WC run on tantalum(IV) carbide(110) surface in F-43m, #216, slab thickness = 8.5 Å finished: average DOS within approximately ±0.2 eV of the Fermi level = 0.344 states/eV per atom
PBE run on tin antimonide(100) surface in P4/mmm, #123, slab thickness = 12.4 Å finished: average DOS within approximately ±0.2 eV of the Fermi level = 0.659 states/eV per atom
PBEsol run on GaInLi3(11-20) surface in R3m, #160, slab thickness = 6.8 Å finished: average DOS within approximately ±0.2 eV of the Fermi level = 0.439 states/eV per atom
vdW-DF-cx run on CrSeTe in P3m1, #156, nanosheet, layer number N = 1 finished: average DOS within approximately ±0.2 eV of the Fermi level = 0.521 states/eV per atom, electron spin polarization in an energy window around EF = 63.41 %, largest atomic spin magnetic moment = 2.594 Bohr magnetons
PBE run on ordered W0.5Mo0.5(010) surface in Cmmm, #65, slab thickness = 6.7 Å finished: average DOS within approximately ±0.2 eV of the Fermi level = 0.909 states/eV per atom
PBE run on ordered Ge0.5Sn0.5C in R3m, #160 finished: average DOS within approximately ±0.2 eV of the Fermi level = 0.062 states/eV per atom
PBEsol run on B19 Mg0.5Cd0.5(110) surface, slab thickness = 5.5 Å (remark: doubtful) finished: average DOS within approximately ±0.2 eV of the Fermi level = 0.419 states/eV per atom
r2SCAN+rVV10 run on MnP-type nickel monosilicide(100) surface in Pnma, #62, slab thickness = 5.1 Å finished: average DOS within approximately ±0.2 eV of the Fermi level = 0.698 states/eV per atom
PBEsol run on PtTiSi2(100) surface in Pmn21, #31, slab thickness = 4.0 Å finished: average DOS within approximately ±0.2 eV of the Fermi level = 0.556 states/eV per atom
LDA run on alpha-ThSi2-type lanthanum disilicide(100) surface, slab thickness = 10.7 Å finished: average DOS within approximately ±0.2 eV of the Fermi level = 0.535 states/eV per atom
PBE+rVV10L run on NiCoSi4(101) surface in P4/mmm, #123, slab thickness = 12.3 Å finished: average DOS within approximately ±0.2 eV of the Fermi level = 0.262 states/eV per atom
PBEsol run on CuAl(11-20) surface in R-3m, #166, slab thickness = 8.2 Å finished: average DOS within approximately ±0.2 eV of the Fermi level = 0.484 states/eV per atom
PBE+D3(BJ) run on titanium(III) oxybromide in Pmmn, #59 finished: average DOS within approximately ±0.2 eV of the Fermi level = 0.527 states/eV per atom
PBE run on europium monotelluride in Fm-3m, #225 (remark: doubtful) finished: average DOS within approximately ±0.2 eV of the Fermi level = 0.045 states/eV per atom, electron spin polarization in an energy window around EF = 97.33 %
PBE run on SnHfSe2Te2 in P2/m, #10, nanosheet, 2-layer stack (remark: doubtful: the k-mesh, or the interpolation on it, may be too coarse) finished: average DOS within approximately ±0.2 eV of the Fermi level = 0.338 states/eV per atom
PBE run on TiH2, (111) film, about 8 Å thick finished: average DOS within approximately ±0.2 eV of the Fermi level = 0.754 states/eV per atom